| Formula | Symmetry | System | Functional | Remark | Result |
|---|---|---|---|---|---|
| Nb2VAu2 | I4/mmm | - | r2SCAN | - | density of states within about 0.2 eV of the Fermi energy 0.730 states/eV per atom |
| Zr-Ti-Ag compound ZrTiAg | P4/nmm, tetragonal | - | r2SCAN+D3(BJ)-ATM | - | density of states within about 0.2 eV of the Fermi energy 0.757 states/eV per atom |
| Fe-Pt-Ni compound Fe$_{5}$Pt$_{4}$Ni | Pmmm, orthorhombic | (110) surface plane, d$_{slab}$ = 4.3 Å | PBEsol | - | density of states within about 0.2 eV of the Fermi energy 0.912 states/eV per atom; maximum atom-resolved spin moment 3.184 Bohr magnetons |
| gold antimonide (Au$_{2}$Sb) | P6$_{3}$/mmc, hexagonal | (0001) surface plane, d$_{slab}$ = 8.6 Å | PBEsol | - | density of states within about 0.2 eV of the Fermi energy 0.354 states/eV per atom |
| hafnium molybdenum germanide (HfMoGe) | Pnma, orthorhombic | (100) surface plane, d$_{slab}$ = 7.0 Å | r2SCAN | - | density of states within about 0.2 eV of the Fermi energy 0.716 states/eV per atom |
| ordered TiW$_{0.5}$Mo$_{0.5}$C$_{2}$(11-20) surface | R3m, rhombohedral | d$_{slab}$ = 7.6 Å | r2SCAN+rVV10+SOC | - | density of states within about 0.2 eV of the Fermi energy 0.387 states/eV per atom |
| Y$_{3}$PS$_{2}$ | P-3m1, trigonal | - | OFR2 | - | density of states within about 0.2 eV of the Fermi energy 0.378 states/eV per atom |
| Zr6AlAs2 | P-62m | (10-10) surface, 12.7 Å film | HSE06 | - | density of states within about 0.2 eV of the Fermi energy 0.600 states/eV per atom |
| Pd-Cu-Al compound PdCuAl$_{2}$ | Fm-3m, cubic | (110) surface plane, d$_{slab}$ = 12.7 Å | LDA | - | density of states within about 0.2 eV of the Fermi energy 0.294 states/eV per atom |
| Mg-La-Y compound Mg$_{5}$LaY$_{2}$ | I4/mmm, tetragonal | (100) surface plane, d$_{slab}$ = 7.9 Å | HISS | - | density of states within about 0.2 eV of the Fermi energy 0.834 states/eV per atom |
| LaRuZn | P-62m | (10-10) surface, 18.0 Å film | HSE06 | - | density of states within about 0.2 eV of the Fermi energy 0.394 states/eV per atom |
| Mg-La-Sn compound MgLaSn | I4/mmm, tetragonal | (100) surface plane, d$_{slab}$ = 9.1 Å | r2SCAN+SOC | - | density of states within about 0.2 eV of the Fermi energy 0.664 states/eV per atom |
| YbNiGa | Pnma | (001) surface, 14.7 Å film | HSEsol | - | density of states within about 0.2 eV of the Fermi energy 0.503 states/eV per atom |
| Sb3Te2Se2 | C2/m | - | r2SCAN+D3(BJ)-ATM | - | density of states within about 0.2 eV of the Fermi energy 0.384 states/eV per atom |
| Ca-La-Ir compound CaLa$_{2}$Ir | R-3m, rhombohedral | - | optB88-vdW | - | density of states within about 0.2 eV of the Fermi energy 1.066 states/eV per atom; mean carrier speed at the Fermi energy 2.985 10⁵ m/s |
| tantalum niobium carbide (TaNbC) | P3m1, trigonal | (11-20) surface plane, d$_{slab}$ = 4.7 Å | optB86b-vdW | - | density of states within about 0.2 eV of the Fermi energy 0.893 states/eV per atom |
| Cr-Rh compound CrRh$_{8}$ | I4/mmm, tetragonal | - | PBEsol | - | density of states within about 0.2 eV of the Fermi energy 1.012 states/eV per atom; VRH shear modulus G 175.3 GPa; E$_{VRH}$ 439.0 GPa; C11 547.4 GPa; C12 120.2 GPa; C13 215.0 GPa |
| nickel copper telluride (NiCuTe) | - | thin film exposing the (001) face, thickness: approx. 12 Å, indexing: ordered cell, substitution: Fe for outermost Cu | PBEsol | - | density of states within about 0.2 eV of the Fermi energy 0.680 states/eV per atom; spin polarisation near the Fermi level -24.94 %; maximum atom-resolved spin moment 2.875 Bohr magnetons |
| platinum telluride (PtTe) | P4$_{2}$/mmc, tetragonal | (101) surface plane, d$_{slab}$ = 6.8 Å | HISS+SOC | - | density of states within about 0.2 eV of the Fermi energy 0.494 states/eV per atom |
| V$_{4}$AuAsN$_{2}$(11-20) surface | P-6m2, hexagonal | d$_{slab}$ = 6.0 Å | WC | - | density of states within about 0.2 eV of the Fermi energy 0.847 states/eV per atom |
| Ba-Rh-In compound BaRhIn$_{2}$ | - | thin film exposing the (001) face, around 8 angstroms thick, outermost indium swapped out for gallium | HSE06 | - | density of states within about 0.2 eV of the Fermi energy 0.188 states/eV per atom |
| Ti2NbZn3 | P4/mmm | (110) surface, 6.0 Å film | PBEsol | - | density of states within about 0.2 eV of the Fermi energy 1.305 states/eV per atom |
| lithium lanthanum germanide (LiLaGe$_{2}$) | Pnma, orthorhombic | (001) surface plane, d$_{slab}$ = 16.2 Å | r2SCAN | - | density of states within about 0.2 eV of the Fermi energy 0.228 states/eV per atom |
| Cs$_{2}$IrClBr$_{5}$ | I4mm, tetragonal | - | BEEF-vdW | - | density of states within about 0.2 eV of the Fermi energy 0.792 states/eV per atom; spin polarisation near the Fermi level -82.50 %; maximum atom-resolved spin moment 0.589 Bohr magnetons |
| Ru-Cu-Al compound RuCu$_{2}$Al$_{6}$ | P-3m1, trigonal | - | r2SCAN+SOC | doubtful | density of states within about 0.2 eV of the Fermi energy 0.366 states/eV per atom |
| strontium cobalt germanide (SrCoGe$_{2}$) | R-3m, rhombohedral | (11-20) surface plane, d$_{slab}$ = 6.0 Å | vdW-DF-cx | - | density of states within about 0.2 eV of the Fermi energy 0.814 states/eV per atom |
| CoSn4 | Ccce | (110) surface, 5.4 Å film | HSEsol | - | density of states within about 0.2 eV of the Fermi energy 0.431 states/eV per atom |
| Ir-Cu-Al compound IrCu$_{3}$Al$_{6}$ | P3m1, trigonal | (11-20) surface plane, d$_{slab}$ = 8.3 Å | OFR2 | - | density of states within about 0.2 eV of the Fermi energy 0.269 states/eV per atom |
| Au2Cu8Si | - | (100) film, about 13 Å thick (on the ordered crystal's own axes), with Pt for the outermost Au | r2SCAN | doubtful | density of states within about 0.2 eV of the Fermi energy 0.281 states/eV per atom |
| Zr3AlN | Cmcm | (110) surface, 6.4 Å film | r2SCAN+SOC | - | density of states within about 0.2 eV of the Fermi energy 0.955 states/eV per atom |
| Hf2TaGe6 | C222 | - | HSE03 | - | density of states within about 0.2 eV of the Fermi energy 0.247 states/eV per atom |
| barium nickel silicide (BaNiSi) | P4/nmm, tetragonal | (100) surface plane, d$_{slab}$ = 6.0 Å | PBEsol | - | density of states within about 0.2 eV of the Fermi energy 0.856 states/eV per atom |